{"compound": "Al3 Nb2 Rh1", "space_group": "P6_3/mmc", "system": "neutral aluminum vacancy (V(Al)), 36-atom cell", "method": "HSE12s", "mean density of states in a window of roughly ±0.4 eV centred on EF [states/eV per atom]": 0.544}
{"compound": "AlB2-type YB2", "space_group": "P6/mmm", "system": "Nb substituting for Y, 1 in 18", "method": "GGA-PBEsol", "substitution energy E_sub [eV]": -0.74}
{"compound": "Ca6 Se8 Zr1", "space_group": "Fm-3m", "system": "neutral hydrogen interstitial (H(i)), 30-atom cell, from the pure elements", "method": "r²SCAN+D3(BJ)", "remark": "doubtful: it includes the strain energy of another functional's geometry", "formation energy E_f [eV]": 1.84}
{"compound": "Ti4NiC2", "space_group": "Cmcm", "method": "LDA", "mean density of states in a window of roughly ±0.4 eV centred on EF [states/eV per atom]": 0.621}
{"compound": "Mg1 Sn1 Sr1", "space_group": "Pnma", "system": "(100) surface plane, 8.1 Å film", "method": "MACE-MPA-0 (machine-learned potential)", "surface energy γ [J/m^2]": 0.77}
{"compound": "Ni1 Ru2 Ti1", "space_group": "P4/mmm", "method": "r²SCAN", "mean density of states in a window of roughly ±0.4 eV centred on EF [states/eV per atom]": 0.907}
{"compound": "Yb4Bi3", "space_group": "I-43d", "system": "neutral Yb-on-Bi antisite, 28-atom cell, Yb-rich", "method": "r²SCAN", "formation energy E_f [eV]": 1.29}
{"compound": "Al3 Ga1 P2 Sb2", "space_group": "Amm2", "system": "indium substitutional on gallium (In(Ga)), 1 in 4", "method": "PBEsol+D3", "remark": "doubtful: it includes the strain energy of another functional's geometry", "substitution energy E_sub [eV]": 0.22}
{"compound": "Al1 N4 Sc1 Y2", "space_group": "C2/m", "system": "zirconium substitutional on yttrium (Zr(Y)), 1 in 8", "method": "r²SCAN", "substitution energy E_sub [eV]": -0.48}
{"compound": "Co1 Ta2 Ti2", "space_group": "I4/mmm", "method": "WC", "spin polarization near EF [%]": -1.50, "maximum atom-resolved spin moment [Bohr magnetons]": 0.417}
{"compound": "Ba2Au3Zn4Ge", "space_group": "P-4m2", "system": "neutral Zn vacancy (site 2 of 3), 30-atom cell", "method": "rev-vdW-DF2", "mean density of states in a window of roughly ±0.4 eV centred on EF [states/eV per atom]": 0.459}
{"compound": "Cd1 Hg2 Se3", "space_group": "Cc", "system": "(010) surface plane, 19.5 Å film", "method": "mBEEF", "ionization potential [eV]": 5.71}
{"compound": "P1 Te1 Y2", "space_group": "R-3m", "system": "(11-20) surface plane, 8.1 Å film", "method": "HSE", "remark": "doubtful: it includes the strain energy of another functional's geometry", "surface energy γ [J/m^2]": 1.16}
{"compound": "N3 Sc2 Zr1", "space_group": "Immm", "method": "SevenNet-l3i5 (machine-learned potential)", "remark": "without LO-TO splitting", "highest optical phonon frequency at Γ [cm^-1]": 535}
{"compound": "Al3 Co1 Hf3 Ni2", "space_group": "P-62m", "method": "BLYP", "mean atomic volume [Å³/atom]": 16.1}
{"compound": "orthorhombic BeSiN2", "method": "PBEsol0", "calculated widest band gap in the vicinity of the Fermi level [eV]": 7.134, "calculated energy of the lowest unoccupied state relative to the highest occupied state [eV]": 7.134}
{"compound": "Ba1 Cu1 P1 S4", "space_group": "I-4", "method": "r²SCAN+SOC", "remark": "doubtful: it includes the strain energy of another functional's geometry", "enthalpy of formation [eV per atom]": -0.99}
{"compound": "Bi1 Sc1 Se1", "space_group": "P4/nmm", "system": "(110) surface plane, 10.8 Å film", "method": "HSE", "remark": "doubtful: it includes the strain energy of another functional's geometry", "surface energy γ [J/m^2]": 0.34}
{"compound": "At2 F1 La1", "space_group": "R3m", "system": "2D sheet, 4 layers", "method": "r²SCAN+D3(BJ)", "remark": "doubtful: the result may have an error that comes from the set-up or the analysis", "CBM depth below vacuum [eV]": 3.52}
{"compound": "Au1 Rh1 Sr4", "space_group": "P4/mmm", "method": "r²SCAN", "mean atomic volume [Å³/atom]": 34.4}
{"compound": "Al7 As3 P4", "space_group": "C2", "system": "tin substitutional on phosphorus (Sn(P)) (site 2 of 2), 1 in 8", "method": "HSE", "calculated widest band gap in the vicinity of the Fermi level [eV]": 0.873, "calculated energy of the lowest unoccupied state relative to the highest occupied state [eV]": 0.169, "M_tot per cell [Bohr magnetons]": 1, "maximum atom-resolved spin moment [Bohr magnetons]": 0.246}
{"compound": "Cd2 S1 Se2 Zn1", "space_group": "P3m1", "system": "(11-20) surface plane, 8.3 Å film", "method": "GGA-PBEsol", "CBM depth below vacuum [eV]": 4.21}
{"compound": "Cu1 Ge1 Hf2", "space_group": "P2_1/m", "method": "PET-OMat-S (machine-learned potential)", "remark": "without LO-TO splitting", "highest optical phonon frequency at Γ [cm^-1]": 247}
{"compound": "Ca3InO", "space_group": "P63/mmc", "method": "MACE-MPA-0 (machine-learned potential)", "softest optical mode frequency at q = 0 (negative if unstable) [cm^-1]": 29.81}